Simulation summary

formula, space group, case, theory, remark, result
HfZrO4, Pc, "F on O's site next to N on O's site, polar orthorhombic phase, Hf and Zr in alternate (001) planes, charge 0, on the O site with 2 Zr at 2.04 to 2.16 Å and 1 Hf at 2.13 Å and the O site with 2 Hf at 2.12 to 2.24 Å and 2 Zr at 2.15 to 2.26 Å, atom: Hf with 5 O at 2.07 to 2.18 Å, 1 N at 2.17 Å and 1 F at 2.26 Å, 2.2 Å from the defect", DFT-r2SCAN, -, net Bader charge on Hf in the ground state 2.62 e; Hf Bader charge variation ΔQ with respect to the perfect lattice -0.04 e
"bare, unpassivated (001) surface of the monoclinic polymorph of HfO₂", -, "surface Hf atom (bonded to 6 O; 0.9 Å below the adsorbate-free surface's top heavy atom) beside reacted H2S (split into SH (on Hf) and H (on O)), coverage 0.95 × 10¹⁴ cm⁻²", r2SCAN on r2SCAN+rVV10 geometries, "the surface is metastable, as it has a lower form; other products may be lower", "net Bader charge of the hafnium atom in the ground state 2.65 e; final-state Bader charge of Hf, including the core-hole charge 2.79 e"
orthorhombic Hf₀.₅Zr₀.₅O₂ capacitor with W(001) electrodes, -, Hf atom (bonded to 5 O at 2.06 to 2.27 Å and 2 W at 3.37 to 3.47 Å; 2.0 Å into the orthorhombic Hf0.5Zr0.5O2 from the electrode's outer plane that the polarization points towards) in a stack, DFT-r2SCAN, one small model of the interface, "ground-state net Bader charge on the hafnium atom 2.23 e; on-site electron population difference, core-hole state minus ground state, in bands within ~1 eV of EF 0.48"
TiN(111)/orthorhombic Hf₀.₅Zr₀.₅O₂/TiN(111) stack with 5.6 additional O atoms per nm², -, Hf atom (bonded to 6 O at 2.07 to 2.48 Å and 1 C at 2.12 Å; bonded to the added C; 2.8 Å into the orthorhombic Hf0.5Zr0.5O2 from the electrode's outer plane that the polarization points towards) at C on O's site (1.4 Å outside the electrode's outer plane that the polarization points towards) in a stack, DFT-r2SCAN, one small model of the interface; the oxide has a head-to-head domain wall, "ground-state net Bader charge on the hafnium atom 2.52 e; on-site electron population difference, core-hole state minus ground state, in bands within ~1 eV of EF 0.45"
an extra Hf atom in amorphous TiN, -, "relaxed from the largest voids, mean over sites", DFT-r2SCAN, a learned potential made the glass, "electrons lost by Hf at its resting site (Bader analysis) 1.88 e; atoms-in-molecules (AIM) volume of Hf at its stable site 12.0 Å^3; magnetic moment of Hf at its equilibrium site 0.0 μ_B; d_min(Hf–X) at rest, X = any neighbouring atom 2.07 Å"
(101) surface of α-cristobalite SiO₂ with a single-silanol density of 4.9 nm⁻², -, "Hf atom (in C9H23HfN2O; bonded to O and 2 N, and to 2 O of the surface) of the adsorbed product of the step O-Hf(NEtMe)3* + iPrOH → O-Hf(NEtMe)2(OiPr)* + HNEtMe (earlier: Hf(NEtMe)4 binds at O-H and loses NEtMe as HNEtMe), coverage 0.61 × 10¹⁴ cm⁻²", r2SCAN on r2SCAN+rVV10 geometries, the product may have lower forms, "net Bader charge of the hafnium atom in the ground state 2.48 e; final-state Bader charge of Hf, including the core-hole charge 2.54 e; ΔN_Bader of the adsorbate (core-hole state minus ground state, overestimates charge transfer) 0.21"
Si, Fd-3m, "Hf on Si's site at the intrinsic stacking fault on (111), charge 0", r2SCAN (VASP), -, "net atomic charge of Hf from Bader analysis, site nearest the fault plane 1.4 e; d_min(Hf–Si) at the site closest to the fault plane 2.540 Å; off-center displacement of Hf at the site closest to the fault plane 1.03 Å; hafnium Bader net charge away from the fault (bulk-like site) 1.5 e; distance from Hf to its nearest Si neighbor in the bulk-like region far from the fault 2.583 Å; Hf off-site displacement (far from the fault plane) 0.01 Å"